Relaxed structures from a DFT study of Ti on Ge's site at the 30° Shockley partial in Ge (Fd-3m)

They can include metastable forms and reference structures, such as a clean host or a free molecule. Learned potentials proposed many of the starting structures, and made any amorphous part.

The defect in the perfect supercell (Ge575Ti), relaxed in r2SCAN:
576
Lattice="20.8635 -19.6703 0 20.8635 19.6703 0 0 0 16.0607" pbc="T T T"
Ge 20.861 -17.209 -0.001
Ge 23.179 -16.389 0.001
Ge 16.228 -13.931 0
Ge 23.182 -13.93 0
Ge 18.546 -13.11 0
Ge 25.501 -13.108 0.002
Ge 11.591 -10.653 0
Ge 18.549 -10.652 0
Ge 25.501 -10.649 0
Ge 13.909 -9.833 0
Ge 20.867 -9.83 0
Ge 27.818 -9.809 0.02
Ge 13.91 -7.375 0
Ge 20.871 -7.372 0
Ge 9.27 -6.557 0.001
Ge 16.229 -6.556 0
Ge 23.189 -6.551 0
Ge 9.27 -4.099 0.001
Ge 16.23 -4.098 0.001
Ge 23.19 -4.092 0
Ge 4.63 -3.278 0
Ge 11.589 -3.282 0.001
Ge 18.548 -3.278 0
Ge 25.509 -3.274 -0.001
Ge 4.63 -0.82 0
Ge 11.589 -0.824 0.001
Ge 18.549 -0.819 0.001
Ge 25.508 -0.816 0
Ge 6.95 -0.004 0
Ge 13.909 -0.009 0.002
Ge 20.867 0.001 0
Ge 41.719 0.002 -0.001
Ge 13.911 2.448 0.004
Ge 6.949 2.454 0.001
Ge 20.867 2.46 0.001
Ge 27.822 2.46 0
Ge 34.773 2.459 0
Ge 9.269 3.267 0.001
Ge 16.229 3.268 0.002
Ge 23.185 3.281 0
Ge 30.14 3.281 0
Ge 37.089 3.282 -0.001
Ge 9.263 5.725 0.007
Ge 16.237 5.727 0.005
Ge 23.183 5.739 0
Ge 30.137 5.739 0.001
Ge 18.549 6.56 0
Ge 25.501 6.56 0
Ge 32.455 6.559 0
Ge 11.585 8.963 0.011
Ge 25.497 9.018 0.001
Ge 27.816 9.838 0
Ge 27.814 12.296 0
Ge 23.172 13.117 0
Ge 23.174 15.576 -0.001
Ge 13.944 9.827 0.064
Ge 33.634 -6.547 1.939
Ge 19.702 -16.389 2.007
Ge 19.705 -13.93 2.007
Ge 26.657 -13.933 2.009
Ge 15.069 -13.111 2.007
Ge 22.024 -13.109 2.008
Ge 15.07 -10.653 2.008
Ge 22.027 -10.65 2.007
Ge 28.987 -10.653 2.01
Ge 10.431 -9.833 2.008
Ge 17.389 -9.832 2.008
Ge 24.346 -9.826 2.01
Ge 31.3 -9.81 2.004
Ge 10.43 -7.375 2.009
Ge 17.391 -7.374 2.008
Ge 24.362 -7.368 2.001
Ge 31.31 -7.347 1.988
Ge 12.749 -6.557 2.009
Ge 19.709 -6.554 2.008
Ge 26.686 -6.549 1.997
Ge 5.79 -4.096 2.008
Ge 12.75 -4.099 2.009
Ge 19.71 -4.095 2.008
Ge 26.675 -4.09 2.004
Ge 33.596 -4.082 1.972
Ge 8.11 -3.279 2.008
Ge 15.069 -3.282 2.009
Ge 22.028 -3.276 2.008
Ge 28.995 -3.277 1.995
Ge 35.922 -3.28 1.994
Ge 1.153 -0.817 2.006
Ge 8.11 -0.821 2.008
Ge 15.07 -0.824 2.01
Ge 22.028 -0.817 2.008
Ge 28.987 -0.818 2.006
Ge 35.926 -0.819 2.001
Ge 3.471 0.001 2.008
Ge 10.429 -0.005 2.008
Ge 17.388 -0.003 2.009
Ge 24.346 0.003 2.007
Ge 31.305 -0.003 1.997
Ge 38.243 0.002 2.005
Ge 3.474 2.46 2.008
Ge 10.429 2.453 2.01
Ge 17.39 2.456 2.01
Ge 24.345 2.461 2.008
Ge 31.298 2.457 2.007
Ge 38.248 2.46 2.006
Ge 5.792 3.278 2.009
Ge 12.749 3.267 2.01
Ge 19.707 3.28 2.008
Ge 26.663 3.28 2.008
Ge 33.614 3.281 2.006
Ge 12.748 5.725 2.018
Ge 19.706 5.739 2.008
Ge 26.66 5.739 2.008
Ge 33.614 5.739 2.008
Ge 15.065 6.539 2.006
Ge 8.111 6.559 2.012
Ge 22.023 6.561 2.008
Ge 28.978 6.56 2.008
Ge 22.017 9.02 2.006
Ge 28.975 9.018 2.009
Ge 24.336 9.84 2.007
Ge 17.402 9.863 2
Ge 17.346 12.321 1.984
Ge 24.333 12.298 2.007
Ge 19.679 13.122 1.996
Ge 26.653 13.116 2.008
Ge 19.691 15.581 2.001
Ge 22.012 16.394 2.006
Ge 15.103 8.999 2.073
Ge 20.858 -19.668 4.015
Ge 20.861 -17.209 4.015
Ge 23.179 -16.389 4.016
Ge 16.228 -13.931 4.015
Ge 23.182 -13.931 4.016
Ge 18.546 -13.111 4.015
Ge 25.499 -13.109 4.016
Ge 11.591 -10.653 4.016
Ge 18.55 -10.652 4.015
Ge 25.506 -10.651 4.015
Ge 13.91 -9.833 4.016
Ge 20.869 -9.831 4.016
Ge 27.823 -9.826 4.015
Ge 13.911 -7.375 4.016
Ge 20.875 -7.372 4.013
Ge 27.831 -7.368 4.013
Ge 9.268 -6.556 4.016
Ge 16.231 -6.556 4.016
Ge 23.195 -6.553 4.012
Ge 30.148 -6.551 4.006
Ge 9.27 -4.098 4.016
Ge 16.231 -4.099 4.016
Ge 23.191 -4.094 4.014
Ge 30.143 -4.091 4.011
Ge 37.081 -4.084 4.008
Ge 4.63 -3.277 4.015
Ge 11.589 -3.28 4.016
Ge 18.549 -3.278 4.016
Ge 25.51 -3.277 4.013
Ge 32.463 -3.279 4.002
Ge 4.631 -0.819 4.015
Ge 11.59 -0.822 4.016
Ge 18.55 -0.82 4.016
Ge 25.507 -0.817 4.014
Ge 32.455 -0.819 4.011
Ge 39.403 -0.815 4.013
Ge 6.95 -0.001 4.016
Ge 13.909 -0.005 4.016
Ge 20.867 0.002 4.016
Ge 27.826 0.001 4.013
Ge 34.772 0.001 4.011
Ge 6.951 2.458 4.016
Ge 13.91 2.454 4.018
Ge 20.867 2.461 4.016
Ge 27.822 2.46 4.015
Ge 34.772 2.46 4.014
Ge 9.27 3.277 4.016
Ge 16.226 3.276 4.016
Ge 23.184 3.281 4.016
Ge 30.14 3.28 4.014
Ge 37.09 3.281 4.014
Ge 9.271 5.735 4.017
Ge 16.23 5.737 4.022
Ge 23.182 5.74 4.016
Ge 30.137 5.739 4.016
Ge 11.587 6.559 4.018
Ge 18.545 6.564 4.013
Ge 25.5 6.56 4.016
Ge 32.455 6.56 4.016
Ge 11.585 9.018 4.013
Ge 18.543 9.023 4.017
Ge 25.495 9.019 4.015
Ge 20.86 9.845 4.013
Ge 27.814 9.839 4.016
Ge 13.891 9.865 4.029
Ge 13.902 12.323 3.988
Ge 20.844 12.304 4.008
Ge 27.811 12.297 4.016
Ge 16.221 13.127 4.013
Ge 23.168 13.118 4.012
Ge 23.173 15.577 4.014
Ge 18.538 16.397 4.013
Ge 19.702 -16.389 6.023
Ge 19.705 -13.931 6.023
Ge 26.658 -13.932 6.023
Ge 15.069 -13.111 6.023
Ge 22.023 -13.11 6.023
Ge 15.07 -10.653 6.023
Ge 22.029 -10.651 6.023
Ge 28.978 -10.651 6.023
Ge 10.43 -9.833 6.023
Ge 17.39 -9.833 6.023
Ge 24.347 -9.83 6.023
Ge 31.292 -9.823 6.023
Ge 10.43 -7.375 6.023
Ge 17.394 -7.375 6.023
Ge 24.352 -7.371 6.023
Ge 31.297 -7.364 6.022
Ge 12.75 -6.557 6.023
Ge 19.715 -6.555 6.023
Ge 26.669 -6.551 6.023
Ge 33.613 -6.545 6.023
Ge 5.789 -4.096 6.023
Ge 12.75 -4.098 6.023
Ge 19.712 -4.096 6.023
Ge 26.668 -4.093 6.023
Ge 33.609 -4.086 6.023
Ge 8.109 -3.279 6.023
Ge 15.069 -3.281 6.023
Ge 22.03 -3.277 6.023
Ge 28.987 -3.278 6.023
Ge 35.929 -3.273 6.023
Ge 1.154 -0.816 6.023
Ge 8.11 -0.82 6.023
Ge 15.07 -0.822 6.023
Ge 22.029 -0.818 6.023
Ge 28.983 -0.819 6.023
Ge 35.927 -0.815 6.023
Ge 3.473 0.002 6.023
Ge 10.429 -0.002 6.023
Ge 17.388 -0.001 6.023
Ge 24.347 0.001 6.023
Ge 31.301 -0.001 6.023
Ge 38.246 0.003 6.023
Ge 3.474 2.46 6.023
Ge 10.43 2.456 6.023
Ge 17.389 2.459 6.023
Ge 24.345 2.46 6.023
Ge 31.297 2.459 6.023
Ge 38.248 2.461 6.023
Ge 5.792 3.28 6.023
Ge 12.748 3.277 6.023
Ge 19.706 3.282 6.023
Ge 26.663 3.28 6.023
Ge 33.614 3.28 6.023
Ge 12.748 5.736 6.023
Ge 19.704 5.742 6.023
Ge 26.66 5.739 6.023
Ge 33.614 5.739 6.023
Ge 8.111 6.561 6.023
Ge 15.062 6.564 6.023
Ge 22.022 6.563 6.023
Ge 28.977 6.56 6.023
Ge 15.069 9.025 6.023
Ge 22.017 9.022 6.023
Ge 28.974 9.018 6.023
Ge 24.336 9.841 6.023
Ge 17.384 9.851 6.023
Ge 17.378 12.308 6.023
Ge 24.326 12.299 6.023
Ge 19.697 13.123 6.023
Ge 26.648 13.116 6.023
Ge 19.696 15.581 6.023
Ge 22.016 16.395 6.023
Ge 20.858 -19.668 8.031
Ge 20.861 -17.209 8.031
Ge 23.179 -16.389 8.03
Ge 16.228 -13.931 8.031
Ge 23.182 -13.931 8.03
Ge 18.546 -13.11 8.031
Ge 25.499 -13.11 8.03
Ge 11.591 -10.653 8.03
Ge 18.55 -10.652 8.031
Ge 25.506 -10.651 8.031
Ge 13.91 -9.833 8.03
Ge 20.868 -9.831 8.03
Ge 27.823 -9.826 8.03
Ge 13.911 -7.376 8.03
Ge 20.875 -7.373 8.033
Ge 27.831 -7.368 8.033
Ge 9.268 -6.556 8.03
Ge 16.231 -6.557 8.03
Ge 23.196 -6.552 8.034
Ge 30.148 -6.551 8.039
Ge 9.27 -4.098 8.03
Ge 16.231 -4.099 8.03
Ge 23.191 -4.094 8.032
Ge 30.143 -4.091 8.034
Ge 37.08 -4.084 8.038
Ge 4.63 -3.277 8.031
Ge 11.589 -3.28 8.03
Ge 18.549 -3.279 8.03
Ge 25.51 -3.277 8.033
Ge 32.463 -3.278 8.043
Ge 4.631 -0.819 8.031
Ge 11.59 -0.822 8.03
Ge 18.55 -0.82 8.029
Ge 25.508 -0.817 8.031
Ge 32.455 -0.819 8.034
Ge 39.403 -0.815 8.032
Ge 6.95 -0.001 8.03
Ge 13.909 -0.005 8.03
Ge 20.867 0.001 8.03
Ge 27.826 0.001 8.032
Ge 34.772 0.002 8.034
Ge 6.951 2.458 8.03
Ge 13.91 2.454 8.028
Ge 20.867 2.461 8.03
Ge 27.822 2.46 8.03
Ge 34.772 2.46 8.031
Ge 9.269 3.277 8.03
Ge 16.226 3.276 8.03
Ge 23.185 3.281 8.03
Ge 30.14 3.28 8.031
Ge 37.09 3.281 8.031
Ge 9.271 5.735 8.029
Ge 16.23 5.737 8.024
Ge 23.182 5.74 8.03
Ge 30.137 5.739 8.03
Ge 11.586 6.559 8.028
Ge 18.545 6.563 8.033
Ge 25.5 6.56 8.03
Ge 32.455 6.559 8.03
Ge 11.585 9.018 8.033
Ge 18.543 9.023 8.029
Ge 25.495 9.019 8.031
Ge 20.861 9.845 8.033
Ge 27.814 9.838 8.031
Ge 13.89 9.865 8.018
Ge 20.844 12.303 8.039
Ge 27.812 12.296 8.03
Ge 16.221 13.128 8.033
Ge 23.168 13.118 8.035
Ge 23.173 15.577 8.032
Ge 18.538 16.397 8.033
Ge 13.902 12.323 8.059
Ge 19.702 -16.389 10.039
Ge 19.705 -13.93 10.039
Ge 26.657 -13.933 10.037
Ge 15.069 -13.111 10.038
Ge 22.024 -13.109 10.038
Ge 15.07 -10.653 10.038
Ge 22.027 -10.651 10.039
Ge 28.987 -10.653 10.036
Ge 10.431 -9.834 10.038
Ge 17.389 -9.832 10.038
Ge 24.346 -9.827 10.036
Ge 31.3 -9.81 10.042
Ge 10.43 -7.376 10.037
Ge 17.391 -7.375 10.038
Ge 24.362 -7.368 10.044
Ge 12.75 -6.557 10.037
Ge 19.71 -6.554 10.038
Ge 26.686 -6.549 10.049
Ge 5.79 -4.096 10.038
Ge 12.75 -4.099 10.037
Ge 19.71 -4.096 10.038
Ge 26.675 -4.09 10.041
Ge 8.11 -3.279 10.038
Ge 15.069 -3.282 10.037
Ge 22.028 -3.276 10.038
Ge 1.153 -0.817 10.039
Ge 8.11 -0.821 10.038
Ge 15.07 -0.824 10.036
Ge 22.028 -0.817 10.038
Ge 28.987 -0.818 10.04
Ge 35.926 -0.819 10.045
Ge 3.471 0.001 10.038
Ge 10.429 -0.005 10.037
Ge 17.388 -0.003 10.037
Ge 24.346 0.002 10.038
Ge 31.305 -0.002 10.048
Ge 38.243 0.002 10.041
Ge 3.474 2.459 10.038
Ge 10.429 2.454 10.036
Ge 17.39 2.456 10.035
Ge 24.345 2.461 10.037
Ge 31.297 2.457 10.039
Ge 38.248 2.461 10.039
Ge 5.792 3.278 10.037
Ge 12.749 3.267 10.036
Ge 19.707 3.279 10.038
Ge 26.663 3.28 10.038
Ge 33.614 3.281 10.039
Ge 12.748 5.725 10.028
Ge 19.706 5.738 10.038
Ge 26.66 5.739 10.038
Ge 33.614 5.739 10.038
Ge 15.065 6.539 10.04
Ge 8.111 6.559 10.034
Ge 22.024 6.561 10.038
Ge 28.978 6.559 10.038
Ge 15.103 8.999 9.973
Ge 22.017 9.019 10.04
Ge 28.975 9.017 10.038
Ge 24.336 9.839 10.039
Ge 17.402 9.863 10.046
Ge 24.333 12.298 10.039
Ge 26.653 13.116 10.038
Ge 19.691 15.581 10.045
Ge 22.012 16.394 10.04
Ge 31.31 -7.347 10.057
Ge 33.633 -6.546 10.108
Ge 33.596 -4.081 10.074
Ge 28.995 -3.277 10.05
Ge 35.922 -3.279 10.052
Ge 17.345 12.321 10.062
Ge 19.678 13.123 10.05
Ge 20.861 -17.209 12.046
Ge 23.179 -16.389 12.046
Ge 16.228 -13.931 12.046
Ge 23.182 -13.93 12.046
Ge 18.546 -13.11 12.046
Ge 25.501 -13.108 12.044
Ge 11.591 -10.653 12.045
Ge 18.549 -10.652 12.046
Ge 25.501 -10.649 12.046
Ge 13.909 -9.833 12.046
Ge 20.867 -9.83 12.046
Ge 27.817 -9.809 12.026
Ge 13.91 -7.375 12.045
Ge 20.871 -7.372 12.046
Ge 9.27 -6.557 12.045
Ge 16.229 -6.556 12.045
Ge 23.19 -6.551 12.046
Ge 9.27 -4.099 12.045
Ge 16.23 -4.098 12.045
Ge 23.19 -4.092 12.046
Ge 30.181 -4.08 12.05
Ge 4.63 -3.278 12.046
Ge 11.589 -3.282 12.045
Ge 18.548 -3.278 12.045
Ge 25.509 -3.275 12.047
Ge 4.63 -0.82 12.046
Ge 11.589 -0.824 12.045
Ge 18.549 -0.819 12.045
Ge 25.508 -0.816 12.046
Ge 39.401 -0.817 12.05
Ge 6.95 -0.004 12.046
Ge 13.909 -0.009 12.044
Ge 20.867 0.001 12.045
Ge 27.827 0.001 12.047
Ge 41.719 0.002 12.046
Ge 13.911 2.447 12.042
Ge 6.949 2.454 12.045
Ge 20.867 2.46 12.045
Ge 27.822 2.46 12.046
Ge 34.773 2.459 12.046
Ge 9.268 3.267 12.045
Ge 16.229 3.268 12.044
Ge 23.185 3.28 12.045
Ge 30.14 3.281 12.046
Ge 37.089 3.282 12.047
Ge 9.263 5.725 12.039
Ge 16.237 5.727 12.041
Ge 23.183 5.739 12.046
Ge 30.137 5.739 12.045
Ge 11.591 6.513 12.048
Ge 18.549 6.56 12.046
Ge 25.501 6.56 12.046
Ge 32.455 6.559 12.046
Ge 11.585 8.963 12.035
Ge 25.497 9.018 12.046
Ge 13.944 9.828 11.982
Ge 20.859 9.843 12.049
Ge 27.816 9.837 12.046
Ge 20.851 12.302 12.05
Ge 27.814 12.296 12.046
Ge 23.172 13.117 12.046
Ge 23.174 15.576 12.046
Ge 27.862 -7.352 12.064
Ge 30.197 -6.545 12.099
Ge 37.063 -4.079 12.079
Ge 32.515 -3.298 12.146
Ge 32.46 -0.84 12.052
Ge 34.768 0.003 12.053
Ge 18.541 9.018 12.053
Ge 16.148 13.127 12.069
Ge 18.524 16.394 12.05
Ge 13.769 12.444 12.283
Ge 19.701 -16.388 14.053
Ge 19.706 -13.93 14.053
Ge 26.651 -13.935 14.053
Ge 15.068 -13.111 14.053
Ge 22.024 -13.108 14.053
Ge 15.069 -10.653 14.053
Ge 22.026 -10.65 14.053
Ge 28.905 -10.674 14.053
Ge 10.431 -9.833 14.053
Ge 17.388 -9.832 14.053
Ge 24.344 -9.825 14.053
Ge 31.223 -9.844 14.053
Ge 10.43 -7.376 14.053
Ge 17.39 -7.374 14.053
Ge 24.351 -7.367 14.053
Ge 31.572 -7.228 14.052
Ge 12.75 -6.557 14.053
Ge 19.709 -6.554 14.053
Ge 26.669 -6.545 14.054
Ge 33.615 -4.476 14.052
Ge 5.79 -4.098 14.053
Ge 12.75 -4.099 14.053
Ge 19.71 -4.095 14.053
Ge 26.676 -4.086 14.053
Ge 8.109 -3.281 14.053
Ge 15.069 -3.281 14.053
Ge 22.028 -3.275 14.053
Ge 28.998 -3.28 14.053
Ge 35.814 -3.297 14.053
Ge 1.153 -0.818 14.053
Ge 8.109 -0.824 14.053
Ge 15.07 -0.823 14.053
Ge 22.028 -0.817 14.053
Ge 28.989 -0.82 14.053
Ge 35.922 -0.839 14.053
Ge 3.472 0 14.053
Ge 10.428 -0.01 14.053
Ge 17.388 -0.003 14.053
Ge 24.346 0.002 14.053
Ge 31.307 0.002 14.053
Ge 38.234 0 14.053
Ge 10.427 2.447 14.053
Ge 3.472 2.459 14.053
Ge 17.391 2.455 14.053
Ge 24.345 2.461 14.053
Ge 31.297 2.458 14.053
Ge 38.248 2.459 14.053
Ge 5.793 3.275 14.053
Ge 12.749 3.25 14.053
Ge 19.707 3.278 14.053
Ge 26.663 3.28 14.053
Ge 33.614 3.281 14.053
Ge 12.75 5.703 14.053
Ge 19.707 5.737 14.053
Ge 26.66 5.739 14.053
Ge 33.614 5.739 14.053
Ge 8.116 6.538 14.053
Ge 15.065 6.513 14.053
Ge 22.024 6.56 14.053
Ge 28.978 6.559 14.053
Ge 15.078 8.964 14.054
Ge 22.02 9.019 14.053
Ge 28.976 9.017 14.053
Ge 24.338 9.839 14.053
Ge 17.378 9.86 14.053
Ti 12.748 10.873 14.054
Ge 17.357 12.323 14.053
Ge 24.333 12.297 14.054
Ge 19.685 13.119 14.054
Ge 26.653 13.114 14.053
Ge 19.693 15.579 14.053
Ge 22.013 16.393 14.053
Ge 13.77 12.441 15.826
Ge 27.862 -7.352 16.043
Ge 30.198 -6.545 16.007
Ge 37.063 -4.079 16.027
Ge 32.515 -3.3 15.96
Ge 16.148 13.126 16.038
Ge 30.181 -4.081 16.056
Ge 32.46 -0.841 16.054
Ge 39.401 -0.817 16.057
Ge 27.827 0.001 16.059
Ge 34.768 0.003 16.053
Ge 11.591 6.513 16.059
Ge 18.541 9.018 16.053
Ge 20.859 9.843 16.058
Ge 20.851 12.302 16.057
Ge 18.524 16.394 16.056
